| crystal | system | functional | remark | result |
|---|---|---|---|---|
| freestanding (100)-oriented monoclinic Hf0.5Zr0.5O2 (P21/c) thin film with a thickness of 6 cation layers | Hf and Zr in alternate planes, with 1 × (O replaced by 2 F) on each face per 27 Å² cell | HSE06 on r²SCAN+rVV10 geometries | not checked against measurements; the k-mesh can miss a band edge | ionisation energy (mean of both faces) 9.89 eV; electron affinity (mean of both faces) 4.38 eV |
| freestanding (111)-oriented HfO2 thin film 5 cation layers thick, cut from the ferroelectric orthorhombic Pca2_1 phase | polar axis c, with 1 × (3 O replaced by 2 N) on each face per 45 Å² cell | r²SCAN+rVV10 | not checked against measurements; the k-mesh can miss a band edge | ionisation energy (polarization's positive face) 4.62 eV; electron affinity (polarization's positive face) 1.89 eV; calculated band gap (counting any surface states) 2.73 eV |
| antipolar o-ZrO2 (001) film (Pbca, freestanding, 6 cation layers thick) | indexed on a 10.1 × 5.3 × 5.1 Å cell, bare, doped with 1 Al for Zr and 1 interstitial H per 53 Å² cell, dopants in the second cation layer | r²SCAN+rVV10 | not checked against measurements; includes a lasting rearrangement of the host; the k-mesh can miss a band edge | ionisation energy (face near the dopants) 7.99 eV; ionisation energy (far face) 6.78 eV; electron affinity (face near the dopants) 4.31 eV; electron affinity (far face) 3.11 eV; calculated band gap (counting any surface states) 3.68 eV |
| substrate-free cubic CeO2 film (Fm-3m fluorite phase, (100) orientation, 6 cation layers) | with 1 HCl taken up on each face per 29 Å² cell | one-shot HSE06 on r²SCAN+rVV10 orbitals and geometries | this method missed its lab check; sensitive to the arrangement of H; the k-mesh can miss a band edge | ionisation energy (from the bulk band edge, mean of both faces) 8.77 eV |
| freestanding (-111)-oriented monoclinic ZrO2 (P21/c) thin film with a thickness of 6 cation layers | bare, doped with 1 Sn for Zr per 44 Å² cell, dopants in the second cation layer | r²SCAN+rVV10 | not checked against measurements; the k-mesh can miss a band edge | ionisation energy (face near the dopants) 6.84 eV; ionisation energy (far face) 6.85 eV; electron affinity (face near the dopants) 3.08 eV; electron affinity (far face) 3.09 eV; calculated band gap (counting any surface states) 3.76 eV |
| (100) slab in vacuum with 6 cation layers cleaved from bulk α-PbO2-type GeO2 (space group Pbcn) | indexed on a 4.3 × 5.3 × 4.8 Å cell, with 3 H2O taken up on each face per 25 Å² cell | r²SCAN+rVV10 | the same calculation in HSE06 missed its lab check; some molecules are loosely bound and turn easily; sensitive to the arrangement of H; the k-mesh can miss a band edge | ionisation energy (from the bulk band edge, face with the higher vacuum level) 7.36 eV; ionisation energy (from the bulk band edge, face with the lower vacuum level) 7.27 eV |
| freestanding anatase-phase (I41/amd) TiO2 nanosheet with (101) faces and 6 cation layers | 2×1 cell, bare, doped with 1 Zr for Ti per 39 Å² cell, dopants in the outermost cation layer | one-shot HSE06 on r²SCAN+rVV10 orbitals and geometries | not checked against measurements; the k-mesh can miss a band edge | ionisation energy (face near the dopants) 8.53 eV; ionisation energy (far face) 8.39 eV |
| a free-standing (100) film of 6 cation layers cut from polar orthorhombic (Pca21) Hf0.5Zr0.5O2 | polar axis c, Hf and Zr in alternate planes, 1×2 cell, bare, doped with 1 Y for Hf and 1 interstitial H per 51 Å² cell, dopants in the middle layers | one-shot HSE06 on r²SCAN+rVV10 orbitals and geometries | not checked against measurements; the doped film is only metastable; the k-mesh can miss a band edge | ionisation energy (face with the higher vacuum level before doping) 8.28 eV; ionisation energy (face with the lower vacuum level before doping) 8.42 eV; electron affinity (face with the higher vacuum level before doping) 2.89 eV; electron affinity (face with the lower vacuum level before doping) 3.03 eV; calculated band gap (counting any surface states) 5.39 eV |
| freestanding (-111)-oriented monoclinic HfO2 (P21/c) thin film with a thickness of 6 cation layers | with 2 H2O taken up on each face, doped with 1 Ti for Hf per 44 Å² cell, dopants in the middle layers | one-shot HSE06 on r²SCAN+rVV10 orbitals and geometries | not checked against measurements; sensitive to the arrangement of H; the k-mesh can miss a band edge | ionisation energy (face with the higher vacuum level) 7.27 eV; ionisation energy (face with the lower vacuum level) 7.17 eV; electron affinity (face with the higher vacuum level) 2.20 eV; electron affinity (face with the lower vacuum level) 2.10 eV; calculated band gap (counting any surface states) 5.07 eV |
| a free-standing (010) film of 6 cation layers cut from monoclinic (P21/c) ZrO2 | with 2 H2O taken up on each face per 27 Å² cell | HSE06 on r²SCAN+rVV10 geometries | this method missed its lab check; sensitive to the arrangement of H; the k-mesh can miss a band edge | ionisation energy (from the bulk band edge, mean of both faces) 6.80 eV |
| freestanding (-111)-oriented monoclinic Hf0.5Zr0.5O2 (P21/c) thin film with a thickness of 6 cation layers | Hf and Zr in alternate planes, bare, doped with 1 La for Hf and 1 F for O per 44 Å² cell, dopants in the outermost cation layer | r²SCAN+rVV10 | not checked against measurements; the k-mesh can miss a band edge | ionisation energy (face near the dopants) 5.91 eV; ionisation energy (far face) 6.83 eV; electron affinity (face near the dopants) 1.98 eV; electron affinity (far face) 2.90 eV; calculated band gap (counting any surface states) 3.94 eV |
| a free-standing (100) film of 6 cation layers cut from polar orthorhombic (Pca21) HfO2 | polar axis c, 1×2 cell, bare, doped with 1 Al for Hf and 1 F for O per 51 Å² cell, dopants in the outermost cation layer | r²SCAN+rVV10 | not checked against measurements; the k-mesh can miss a band edge | ionisation energy (face near the dopants) 8.44 eV; ionisation energy (far face) 7.67 eV; electron affinity (face near the dopants) 4.14 eV; electron affinity (far face) 3.37 eV; calculated band gap (counting any surface states) 4.30 eV |
| a free-standing (001) film of 6 cation layers cut from polar orthorhombic (Pca21) Hf0.5Zr0.5O2 | polar axis c, Hf and Zr in alternate planes, 1×2 cell, with 2 × (OH⁻ added on the positive face and H⁺ added on the negative face), doped with 2 Ga for Hf and 1 O vacancy per 53 Å² cell, dopants in the outermost cation layer at the polarization's positive face | r²SCAN+rVV10 | not checked against measurements; sensitive to the arrangement of H; the k-mesh can miss a band edge | ionisation energy (polarization's positive face) 6.71 eV; ionisation energy (polarization's negative face) 5.65 eV; electron affinity (polarization's positive face) 2.75 eV; electron affinity (polarization's negative face) 1.69 eV; calculated band gap (counting any surface states) 3.96 eV |
| freestanding (001)-oriented monoclinic ZrO2 (P21/c) thin film with a thickness of 6 cation layers | 2×1 cell, bare, doped with 1 Be for Zr and 1 O vacancy per 54 Å² cell, dopants in the outermost cation layer | one-shot HSE06 on r²SCAN+rVV10 orbitals and geometries | not checked against measurements; the k-mesh can miss a band edge | ionisation energy (face near the dopants) 8.53 eV; ionisation energy (far face) 8.82 eV; electron affinity (face near the dopants) 3.05 eV; electron affinity (far face) 3.34 eV; calculated band gap (counting any surface states) 5.48 eV |
| 6-cation-layer rutile (P42/mnm) TiO2(100) slab in vacuum | 2×2 cell, with 1 × (O replaced by 2 Cl) on each face per 54 Å² cell | r²SCAN+rVV10 | not checked against measurements; the k-mesh can miss a band edge | ionisation energy (mean of both faces) 8.20 eV; electron affinity (mean of both faces) 5.75 eV; calculated band gap (counting any surface states) 2.45 eV |
| freestanding (010)-oriented HfO2 thin film 6 cation layers thick, cut from the ferroelectric orthorhombic Pca2_1 phase | polar axis c, 2×1 cell, bare, doped with 1 La for Hf and 1 interstitial H per 53 Å² cell, dopants in the middle layers | r²SCAN+rVV10 | not checked against measurements; the k-mesh can miss a band edge | ionisation energy (face with the higher vacuum level before doping) 7.47 eV; ionisation energy (face with the lower vacuum level before doping) 8.16 eV; electron affinity (face with the higher vacuum level before doping) 3.76 eV; electron affinity (face with the lower vacuum level before doping) 4.44 eV; calculated band gap (counting any surface states) 3.71 eV |